DFT results

r2SCAN+rVV10 run on RhTeY3 (space group P2_1/m) finished: main component Vzz of the EFG tensor at Rh = -10.8 ×10²¹ V/m², Rh quadrupolar asymmetry parameter ηQ = 0.74, main component Vzz of the EFG tensor at Te = -8.98 ×10²¹ V/m², Te quadrupolar asymmetry parameter ηQ = 0.54